| formula | space group | theory | result |
|---|---|---|---|
| orthorhombic Ba(OH)2·3H2O | Pnma, No. 62 | r²SCAN+rVV10 | rms vibrational amplitude of H in the a direction at 298 K 0.168 angstrom; r.m.s. amplitude of vibration of hydrogen parallel to the b axis at 298 K 0.162 angstrom; √⟨u_c²⟩ of H at 298 K 0.181 angstrom |
| Cu2WTe4 | P-42m | r²SCAN+rVV10 | √⟨u_c²⟩ of Cu at 298 K 0.146 angstrom; 298 K rms displacement ⟨u_⊥c²⟩^(1/2) of copper atoms 0.115 angstrom; √⟨u_c²⟩ of W at 298 K 0.110 angstrom; 298 K rms displacement ⟨u_⊥c²⟩^(1/2) of tungsten atoms 0.091 angstrom; √⟨u_c²⟩ of Te at 298 K 0.130 angstrom; 298 K rms displacement ⟨u_⊥c²⟩^(1/2) of tellurium atoms 0.119 angstrom |
| tetragonal LaYRu4P4 | P4/mmm, No. 123 | r2SCAN | √⟨u_c²⟩ of La at 298 K 0.080 angstrom; 298 K rms displacement ⟨u_⊥c²⟩^(1/2) of lanthanum atoms 0.086 angstrom; √⟨u_c²⟩ of Y at 298 K 0.072 angstrom; 298 K rms displacement ⟨u_⊥c²⟩^(1/2) of yttrium atoms 0.079 angstrom; √⟨u_c²⟩ of Ru at 298 K 0.083 angstrom; 298 K rms displacement ⟨u_⊥c²⟩^(1/2) of ruthenium atoms 0.052 angstrom |
| monoclinic Ca2AlSbO6 | P21/c, No. 14 | r2SCAN | rms vibrational amplitude of Sb in the a direction at 298 K 0.049 angstrom; r.m.s. amplitude of vibration of antimony parallel to the b axis at 298 K 0.048 angstrom; √⟨u_c²⟩ of Sb at 298 K 0.049 angstrom; rms vibrational amplitude of O in the a direction at 298 K 0.073 angstrom; r.m.s. amplitude of vibration of oxygen parallel to the b axis at 298 K 0.076 angstrom; √⟨u_c²⟩ of O at 298 K 0.074 angstrom |
| tetragonal Ta2Co | I4/mcm, No. 140 | r2SCAN | √⟨u_c²⟩ of Ta at 298 K 0.060 angstrom; 298 K rms displacement ⟨u_⊥c²⟩^(1/2) of tantalum atoms 0.065 angstrom; √⟨u_c²⟩ of Co at 298 K 0.056 angstrom; 298 K rms displacement ⟨u_⊥c²⟩^(1/2) of cobalt atoms 0.067 angstrom |
| monoclinic barium orthogermanate | P21/c, No. 14 | r2SCAN | rms vibrational amplitude of O in the a direction at 298 K 0.127 angstrom; r.m.s. amplitude of vibration of oxygen parallel to the b axis at 298 K 0.113 angstrom; √⟨u_c²⟩ of O at 298 K 0.127 angstrom |
| orthorhombic SrCaZnSbP | Cmc21, No. 36 | r²SCAN+rVV10 | rms vibrational amplitude of Zn in the a direction at 298 K 0.098 angstrom; r.m.s. amplitude of vibration of zinc parallel to the b axis at 298 K 0.132 angstrom; √⟨u_c²⟩ of Zn at 298 K 0.120 angstrom; rms vibrational amplitude of Sb in the a direction at 298 K 0.089 angstrom; r.m.s. amplitude of vibration of antimony parallel to the b axis at 298 K 0.100 angstrom; √⟨u_c²⟩ of Sb at 298 K 0.106 angstrom |
| tetragonal ScAu4 | I4/m, No. 87 | r2SCAN | √⟨u_c²⟩ of Sc at 298 K 0.079 angstrom; 298 K rms displacement ⟨u_⊥c²⟩^(1/2) of scandium atoms 0.080 angstrom; √⟨u_c²⟩ of Au at 298 K 0.087 angstrom; 298 K rms displacement ⟨u_⊥c²⟩^(1/2) of gold atoms 0.087 angstrom |
| K3HoSi2O7 | P63/mcm | r2SCAN | √⟨u_c²⟩ of O at 298 K 0.105 angstrom; 298 K rms displacement ⟨u_⊥c²⟩^(1/2) of oxygen atoms 0.106 angstrom |
| orthorhombic MgMnO3 | Pnma, No. 62 | r²SCAN+U | rms vibrational amplitude of O in the a direction at 298 K 0.069 angstrom; r.m.s. amplitude of vibration of oxygen parallel to the b axis at 298 K 0.074 angstrom; √⟨u_c²⟩ of O at 298 K 0.068 angstrom |
| orthorhombic La3Pd4Zn4 | Immm, No. 71 | r2SCAN | rms vibrational amplitude of Zn in the a direction at 298 K 0.125 angstrom; r.m.s. amplitude of vibration of zinc parallel to the b axis at 298 K 0.118 angstrom; √⟨u_c²⟩ of Zn at 298 K 0.125 angstrom |
| MgAlCrO4 | Imma | r²SCAN+U | rms vibrational amplitude of Mg in the a direction at 298 K 0.065 angstrom; r.m.s. amplitude of vibration of magnesium parallel to the b axis at 298 K 0.067 angstrom; √⟨u_c²⟩ of Mg at 298 K 0.064 angstrom; rms vibrational amplitude of Al in the a direction at 298 K 0.057 angstrom; r.m.s. amplitude of vibration of aluminum parallel to the b axis at 298 K 0.062 angstrom; √⟨u_c²⟩ of Al at 298 K 0.058 angstrom |